Calculated properties

When the reaction HfCp(NMe2)3 → Hf(C5H5)(NMe2)2* + NMe2* (HfCp(NMe2)3 = (cyclopentadienyl)tris(dimethylamido)hafnium) on amorphous TiO₂ with 4.1 OH per 100 Å² of surface (1.46 nm² cell) is calculated with rev-vdW-DF2//r2SCAN+rVV10 (remark: r2SCAN+rVV10 missed its lab check on barriers; a higher saddle may lie on the way; one patch of a glass that a learned potential made; the adsorbed molecule has a nearly broken bond), the activation barrier from the adsorbed state is 0.05 eV.
When the reaction NH3(g) + CH3* → NH2* + CH4(g) (exchange with a surface group; the molecule's H atom bonds to the surface group's C atom, and the rest of the molecule stays on the surface) at a surface Ga atom on otherwise clean GaN(10-10), strained by −3.0% in its plane (a neighbouring N bears H, 1.24 nm² cell) is calculated with rev-vdW-DF2//r2SCAN+rVV10 (remark: not checked against measurements), the activation energy from the adsorbed state is 1.56 eV, the relative energy of the transition state (zero = separated reactants) is -0.04 eV and the ΔE‡_rev (adsorbed products) is 0.93 eV.
When the etch step (*Si)3SiF + H2O(g) → (*Si)2SiF(OH) + *SiH (H2O breaking the Si-Si back bond) on H-terminated Si(111) with one H per top-layer Si atom (1.15 nm² cell) is calculated with r2SCAN+rVV10 (remark: this method missed its lab check on barriers), the activation energy from the adsorbed state is 1.63 eV, the apparent activation barrier relative to the separated reactants is 1.43 eV and the backward reaction barrier is 1.69 eV.
We ran rev-vdW-DF2//r2SCAN+rVV10 on the reaction toluidine → C7H8N* + H* (by C-H scission; toluidine = p-toluidine) on clean molybdenum (110) surface (1.12 nm² cell) (remark: r2SCAN+rVV10 missed its lab check on barriers) and found that its activation barrier from the adsorbed state is 0.51 eV and its ΔETS (vs. separated reactants) is -2.73 eV.
When the reaction Hthd → thd* + H* (by O-H scission; Hthd = 2,2,6,6-tetramethyl-3,5-heptanedione (enol)) on amorphous HfO2 with 6.7 OH per nm² (2.39 nm² cell) is calculated with rev-vdW-DF2//r2SCAN+rVV10 (remark: r2SCAN+rVV10 missed its lab check on barriers; a lower path may exist; an unconfirmed saddle; one patch of a glass that a learned potential made; other bonds change too), the activation barrier from the adsorbed state is 0.00 eV and the ΔETS (vs. separated reactants) is -1.34 eV.
When the etch step (*Ge)3GeH + H2O(g) → (*Ge)3Ge(OH) + H2(g) (H2O replacing H) on Ge(111), with one H on each top Ge atom (1.25 nm² cell) is calculated with HSE06-D3(BJ)//r2SCAN+rVV10 (remark: r2SCAN+rVV10 missed its lab check on barriers), the activation energy from the adsorbed state is 1.85 eV, the transition state energy ETS referenced to the free reactants is 1.72 eV, the ΔE‡_rev (adsorbed products → TS) is 1.68 eV and the effective barrier (largest energy rise from an earlier to a later state along the pathway, including desorption) is 1.85 eV.
We ran HSE06-D3(BJ)//r2SCAN+rVV10 on the reaction NH2* + benzaldehyde → N=C7H6* + H2O on amorphous Si₃N₄ with 4.3 NH₂ and 4.3 NH per 100 Å² of surface (1.16 nm² cell) (remark: r2SCAN+rVV10 missed its lab check on barriers; its edge-sharing tetrahedra may be unusually reactive; one patch of a glass that a learned potential made; the saddle may be that of another motion; the slab has a lower form) and found that its activation barrier from the adsorbed state is 1.73 eV and its ΔETS (vs. separated reactants) is 0.84 eV.
When the reaction O-H* + PCl3 → O-PCl2* + HCl on amorphous Si₂N₂O with surface coverages of 1.7 nm⁻² for NH₂, 3.4 nm⁻² for OH and 3.4 nm⁻² for NH (1.18 nm² cell) is calculated with HSE06-D3(BJ)//r2SCAN+rVV10 (remark: r2SCAN+rVV10 missed its lab check on barriers; its edge-sharing tetrahedra may be unusually reactive; one patch of a glass that a learned potential made; the slab has a lower form), the activation barrier from the adsorbed state is 1.07 eV and the ΔETS (vs. separated reactants) is 0.43 eV.